First-principles data

GaF3(01-12) at its fivefold site, top Ga atom (originally bonded to 5 F) carrying 3 HCOO (the surface has 3 F fewer), 2.01 nm² cell
functional: r2SCAN+rVV10
remark: a state may be metastable
Bader charge of the Ga atom: 2.18 e
overall QTAIM (Bader) charge of the ligands: -1.92 e
outward atomic displacement of Ga: 0.25 angstrom
smallest bond length linking the gallium atom to the surface: 1.88 angstrom
N<sub>b</sub>(Ga–surface), remaining: 3

gaseous PtOCl, name: chlorooxoplatinum
functional: ωB97M-V without VV10//ωB97X-D3(BJ)
remark: a ground state's spin is unsure; spin-contaminated
molecular dipole moment: 0.83 D

P42/nmc-phase HfO<sub>2</sub> whose cation sites are 12.5% Y and whose anion sites are 6.25% F, zero pressure, one Hf<sub>28</sub>Y<sub>4</sub>O<sub>60</sub>F<sub>4</sub> SQS
functional: r2SCAN+rVV10
remark: the tetragonal cell is distorted, and is tetragonal only on average
CN_eff(F): 2.3
mean F bond length: 2.152 angstrom

bond scission of adsorbed SiCl<sub>3</sub>CH<sub>3</sub> that gives CH<sub>3</sub>* and SiCl<sub>3</sub>* on the Si-terminated (111) surface of NiSi<sub>2</sub>
functional: harmonic transition-state theory on r2SCAN+rVV10//rev-vdW-DF2
remark: the same calculation in rev-vdW-DF2 missed its lab check on barriers
log10(k<sub>f</sub>/s⁻¹) at 200 °C: -6.8
log10(k<sub>f</sub>/s⁻¹) at 300 °C: -3.3
log10(k<sub>f</sub>/s⁻¹) at 400 °C: -0.9
log10 of the reverse rate constant in s⁻¹ at 300 °C, per site at unit coverages: -11.2
log10 of the reaction probability per incident gas molecule at 300 °C: -16.1